| Compound | Case | Method | Remark | Result |
|---|---|---|---|---|
| low-density amorphous InGaZnO4 (5.24 g/cm³) | O atom (bonded to 1 In and 2 Ga; to 1 In, 2 Ga and 1 Zn without the defect; 3.98 Å from the defect) at an O vacancy holding two H (charge 0; as two H on metals; the missing O was bonded to 2 In and 2 Zn; nearest metals In at 1.9 Å, In at 2.2 Å, Zn at 2.3 Å, Zn at 2.3 Å and Ga at 3.4 Å) | LAK on r2SCAN geometries | such values missed their lab check; a learned potential made the glass | ¹⁷O quadrupolar coupling constant C_Q 4.19 MHz |
| amorphous In-Ga-Zn oxide (In:Ga:Zn = 3:1:2) | O atom (bonded to 4 Zn; 3.40 Å from the defect) at an O vacancy holding one H (charge +1; as H on metal; the missing O was bonded to 2 In and 2 Zn; nearest metals Zn at 1.8 Å, In at 2.1 Å, In at 2.5 Å, Zn at 2.6 Å and In at 3.1 Å) | LAK on r2SCAN geometries | such values missed their lab check; a learned potential made the glass | ¹⁷O quadrupolar coupling constant C_Q 1.95 MHz |
| amorphous multicomponent oxide with In, Ga and Zn cations in a mole ratio of 1:1:2 | O atom (bonded to 2 Ga and 1 Zn at 1.82 to 1.95 Å), defect-free quenched configuration #1 | r2SCAN with semicore states | such values missed their lab check; a learned potential made the glass | ¹⁷O quadrupolar coupling constant C_Q 4.84 MHz |
| amorphous multicomponent oxide with In, Ga and Zn cations in a mole ratio of 1:1:4 | O atom (bonded to 1 Ga and 2 Zn; to 1 Ga and 3 Zn without the defect; 3.21 Å from the defect) at an O vacancy holding one H (charge -1; as H on metal; the missing O was bonded to 4 Zn; nearest metals Zn at 1.9 Å, Zn at 2.1 Å, Zn at 2.1 Å, Zn at 2.8 Å and Zn at 3.0 Å) | r²SCAN | such values missed their lab check; a learned potential made the glass; it may ionize in a larger cell; metals trap two of the electrons, and in HSE06 such forms are almost never as stable as charge +1 | ¹⁷O quadrupolar coupling constant C_Q 4.13 MHz; electric field gradient asymmetry parameter 0.53 |
| amorphous Ga-Zn oxide (Ga:Zn = 1:1) | O atom (bonded to 1 Ga and 3 Zn at 1.89 to 2.08 Å), defect-free, quenched sample 1 | LAK on r2SCAN geometries | such values missed their lab check; a learned potential made the glass; the sign means little, as η is near 1 | ¹⁷O quadrupolar coupling constant C_Q -2.96 MHz |
| amorphous multicomponent oxide with In, Ga and Zn cations in a mole ratio of 2:2:1 | O atom (bonded to 2 Ga and 1 Zn; 2.98 Å from the defect) at interstitial H (charge +1; as a hydroxyl; nearest metals Ga at 2.3 Å, Ga at 2.5 Å, Zn at 2.6 Å, In at 2.7 Å and Zn at 3.2 Å) | LAK on r2SCAN geometries | such values missed their lab check; a learned potential made the glass | ¹⁷O quadrupolar coupling constant C_Q 5.50 MHz |
| amorphous multicomponent oxide with In, Ga and Zn cations in a mole ratio of 2:1:2 | O atom (bonded to 2 In and 2 Zn at 1.94 to 2.26 Å) (the lower in coupling of 2 such), defect-free quenched configuration #1 | r2SCAN with semicore states | such values missed their lab check; a learned potential made the glass; the sign means little, as η is near 1 | ¹⁷O quadrupolar coupling constant C_Q -1.98 MHz |
| amorphous In-Ga-Zn oxide (In:Ga:Zn = 1:3:2) | O atom (bonded to 2 In and 1 Ga at 1.82 to 2.15 Å), defect-free, quenched sample 7 | r²SCAN | such values missed their lab check; a learned potential made the glass | ¹⁷O quadrupolar coupling constant C_Q 4.71 MHz; electric field gradient asymmetry parameter 0.64 |
| amorphous multicomponent oxide with In, Ga and Zn cations in a mole ratio of 4:2:3 | O atom (bonded to 3 In and 1 Zn at 1.95 to 2.28 Å), defect-free quenched configuration #3 | HSE06 on r2SCAN geometries | such values missed their lab check; a learned potential made the glass | ¹⁷O quadrupolar coupling constant C_Q -2.23 MHz |
| amorphous Ga2O3 | O atom (bonded to 3 Ga; to 4 Ga without the defect; 2.47 Å from the defect) at interstitial H (charge -1; as H on metal; nearest metals Ga at 1.7 Å, Ga at 1.8 Å, Ga at 2.6 Å, Ga at 3.2 Å and Ga at 3.4 Å) | r²SCAN | such values missed their lab check; a learned potential made the glass; usually not the lowest form at this charge | ¹⁷O quadrupolar coupling constant C_Q 4.25 MHz; electric field gradient asymmetry parameter 0.89 |
| amorphous In-Zn-O with In:Zn = 1:1 | O atom (bonded to 1 In and 3 Zn; 2.85 Å from the defect) at interstitial H (charge -1; as H on metal; nearest metals Zn at 1.6 Å, In at 1.9 Å, Zn at 2.4 Å, Zn at 2.7 Å and In at 2.8 Å) | HSE06 on r2SCAN geometries | such values missed their lab check; a learned potential made the glass; usually not the lowest form at this charge | ¹⁷O quadrupolar coupling constant C_Q 2.64 MHz |